Simulation summary

1. zinc-blende beryllium selenide, under 5 GPa pressure: hybrid DFT (HSE06) computed band gap 3.39 eV [measured: BeSe (F-43m) at ambient pressure: band gap 4.0 eV]
2. Cd2CuTi6 in Fmmm, no. 69, uniaxially strained by +0.75% along [010]: HISS computed band gap 0.00 eV